Computed values

At the LAK on r2SCAN geometries level, a Zn atom (bonded to 4 O; 2.50 Å from the defect) at an O vacancy holding two H (charge +2; as one H on metal and a hydroxyl; the missing O was bonded to 4 Zn; nearest metals Zn at 1.9 Å, Zn at 1.9 Å, Zn at 2.3 Å, Zn at 2.9 Å and Zn at 3.1 Å) in amorphous GaZnO_x (Ga/Zn = 1/5) (remark: such values missed their lab check; a learned potential made the glass; the sign means little, as η is near 1) shows a quadrupole coupling C_Q of ⁶⁷Zn of 22.7 MHz.
At the HSE06 on r2SCAN geometries level, a Zn atom (bonded to 4 O; 3.40 Å from the defect) at interstitial H (charge -1; as a hydroxyl; nearest metals In at 2.6 Å, Zn at 2.7 Å, In at 2.7 Å, Zn at 2.9 Å and Zn at 2.9 Å) in amorphous In-Zn oxide (In:Zn = 1:3) (remark: such values missed their lab check; a learned potential made the glass; it may ionize in a larger cell; metals trap two of the electrons, and in HSE06 such forms are almost never as stable as charge +1; includes a lasting rearrangement of the glass) shows a quadrupole coupling C_Q of ⁶⁷Zn of 21.1 MHz.
At the r2SCAN meta-GGA level, a Zn atom (neighbours O at 1.90, 1.93 and 2.01 Å; H at 1.82 Å; nearest metal Zn at 2.85 Å; 1.82 Å from the defect) at an O vacancy holding one H (charge +1; as H on metal; the missing O was bonded to 2 In and 2 Zn; nearest metals Zn at 2.0 Å, In at 2.2 Å, Zn at 2.3 Å, In at 2.4 Å and In at 2.8 Å) in amorphous InZnO_x (In/Zn = 1/5) (remark: such values missed their lab check; a learned potential made the glass) shows a quadrupole coupling C_Q of ⁶⁷Zn of -25.9 MHz and a field-gradient asymmetry η of 0.50.
At the r2SCAN meta-GGA level, a Zn atom (bonded to 4 O; 3.40 Å from the defect) at an O vacancy holding one H (charge -1; as H on metal; the missing O was bonded to 2 Ga and 1 Zn; nearest metals Ga at 1.2 Å, Ga at 1.7 Å, Zn at 2.7 Å, Ga at 3.5 Å and Zn at 3.6 Å) in amorphous GaZnO_x (Ga/Zn = 1/1) (remark: such values missed their lab check; a learned potential made the glass; metals trap two of the electrons) shows a quadrupole coupling C_Q of ⁶⁷Zn of 23.6 MHz and a field-gradient asymmetry η of 0.50.
At the LAK on r2SCAN geometries level, a Zn atom (with a share of the trapped electrons; neighbours O at 1.97, 2.01 and 2.43 Å; nearest metal Zn at 2.43 Å; 1.48 Å from the defect) at an O vacancy (charge 0; the missing O was bonded to 1 In and 3 Zn; nearest metals Zn at 1.5 Å, Zn at 1.7 Å, Zn at 1.8 Å, In at 2.8 Å and In at 2.9 Å) in amorphous InZnO_x (In/Zn = 1/2) (remark: such values missed their lab check; a learned potential made the glass) shows a quadrupole coupling C_Q of ⁶⁷Zn of 31.3 MHz and a field-gradient asymmetry η of 0.72.
At the r2SCAN meta-GGA level, a Zn atom (bonded to 4 O; 3.84 Å from the defect) at an O vacancy holding one H (charge -1; as H on metal; the missing O was bonded to 1 Ga and 3 Zn; nearest metals Zn at 1.8 Å, Zn at 1.9 Å, Zn at 1.9 Å, Ga at 2.3 Å and Zn at 3.2 Å) in amorphous Ga-Zn oxide (Ga:Zn = 1:2) (remark: such values missed their lab check; a learned potential made the glass; metals trap two of the electrons, and in HSE06 such forms are almost never as stable as charge +1) shows a quadrupole coupling C_Q of ⁶⁷Zn of -16.2 MHz and a field-gradient asymmetry η of 0.51.
At the HSE06 on r2SCAN geometries level, a Zn atom (bonded to 4 O; 3.10 Å from the defect) at interstitial H (charge -1; as H on metal; nearest metals Zn at 1.6 Å, Zn at 1.8 Å, Ga at 2.5 Å, Zn at 3.1 Å and In at 3.2 Å) in amorphous In-Ga-Zn oxide (In:Ga:Zn = 1:3:6) (remark: such values missed their lab check; a learned potential made the glass; usually not the lowest form at this charge) shows a quadrupole coupling C_Q of ⁶⁷Zn of 16.6 MHz.
According to HSE06 on r2SCAN geometries, a Zn atom (bonded to 4 O; 2.92 Å from the defect) at interstitial H (charge -1; as a hydroxyl; nearest metals Zn at 2.4 Å, In at 2.4 Å, Zn at 2.4 Å, In at 2.5 Å and Zn at 2.9 Å) in amorphous indium gallium zinc oxide with an atomic ratio of In:Ga:Zn = 5:1:6 (remark: such values missed their lab check; a learned potential made the glass; the structure isn't a minimum in HSE06; it may ionize in a larger cell; metals trap two of the electrons, and in HSE06 such forms are almost never as stable as charge +1) has a quadrupole coupling C_Q of ⁶⁷Zn of -16.7 MHz.
At the LAK on r2SCAN geometries level, a Zn atom (bonded to 5 O; to 4 O without the defect; 3.02 Å from the defect) at interstitial H (charge +1; as a hydroxyl; nearest metals Zn at 2.4 Å, In at 2.6 Å, In at 2.7 Å, In at 2.7 Å and Zn at 3.0 Å) in amorphous In-Zn oxide (In:Zn = 2:1) (remark: such values missed their lab check; a learned potential made the glass; includes a lasting rearrangement of the glass) shows a quadrupole coupling C_Q of ⁶⁷Zn of -30.6 MHz.
At the LAK on r2SCAN geometries level, a Zn atom (bonded to 4 O; to 5 O without the defect; 2.41 Å from the defect) at an O vacancy (charge +2; the missing O was bonded to 2 Ga and 2 Zn; nearest metals Ga at 2.1 Å, Ga at 2.3 Å, Zn at 2.4 Å, Zn at 2.7 Å and Ga at 3.6 Å) in amorphous GaZnO_x (Ga/Zn = 2/1) (remark: such values missed their lab check; a learned potential made the glass) shows a quadrupole coupling C_Q of ⁶⁷Zn of -23.5 MHz.
At the HSE06 on r2SCAN geometries level, a Zn atom (bonded to 5 O; 3.58 Å from the defect) at interstitial H (charge -1; as a hydroxyl; nearest metals Zn at 2.4 Å, Ga at 2.5 Å, Ga at 2.5 Å, Ga at 2.6 Å and Zn at 3.3 Å) in amorphous indium gallium zinc oxide with an atomic ratio of In:Ga:Zn = 2:1:3 (remark: such values missed their lab check; a learned potential made the glass; metals trap two of the electrons, and in HSE06 such forms are almost never as stable as charge +1; includes a lasting rearrangement of the glass) shows a quadrupole coupling C_Q of ⁶⁷Zn of 16.5 MHz.